the aqueous half-reaction [GeCl(OH)3] + 2 H⁺ + 2 e⁻ ⇌ [GeCl(OH)(H2O)2] was studied in ωB97M-V/C-PCM//B3LYP-D4 with no outer waters (remark: the same calculation in ωB97M-V/SMD missed its lab check), where its standard reduction potential vs. SHE equals -0.21 V.

Within PBE0-D3(BJ)/SMD//B3LYP-D4 with no outer waters and a literature proton hydration energy, the aqueous half-reaction [Cu(HO2)(H2O2)(O2)(H2O)] + e⁻ ⇌ [Cu(HO2)3(H2O)]⁻ (ligand, in any protonation state: peroxide) (remark: the same calculation in ωB97M-V/SMD missed its lab check; the method's mean absolute error on like measurements is 0.38 V; a ligand is largely a radical, so the oxidation state is only formal) is found to have a standard reduction potential vs. SHE of 0.33 V.

the aqueous half-reaction [Cu(NH3)3(H2O)3]³⁺ + e⁻ ⇌ [Cu(NH3)3(H2O)2]²⁺ + H2O was studied in PBE0-D3(BJ)/SMD//B3LYP-D4 with no outer waters and a literature proton hydration energy (remark: the same calculation in ωB97M-V/SMD missed its lab check; the method's mean absolute error on like measurements is 0.38 V), where its standard reduction potential vs. SHE equals 2.75 V.

aqueous [VF5(H2O)] + e⁻ = [VF5(H2O)]⁻ was studied in r2SCAN-D4/SMD//B3LYP-D4 with no outer waters and a literature proton hydration energy (remark: the same calculation in ωB97M-V/SMD missed its lab check; the method's mean absolute error on like measurements is 0.26 V), where its standard reduction potential vs. SHE equals 1.43 V.

Within ωB97M-V/SMD//B3LYP-D4 with 12 explicit outer waters, the aqueous half-reaction [Cr(NH3)(H2O)5]³⁺ + e⁻ → [Cr(NH3)(H2O)5]²⁺ (remark: the method's mean absolute error on like measurements is 0.19 V) is found to have a standard reduction potential vs. SHE of -0.49 V.

the aqueous half-reaction [WF4(OH)(H2O)] + e⁻ ⇌ [WF4(OH)(H2O)]⁻ was studied in LC-ωPBE-D3(BJ)/SMD//B3LYP-D4 with no outer waters and a literature proton hydration energy (remark: the same calculation in ωB97M-V/SMD missed its lab check; the method's mean absolute error on like measurements is 0.44 V), where its standard reduction potential vs. SHE equals -0.35 V.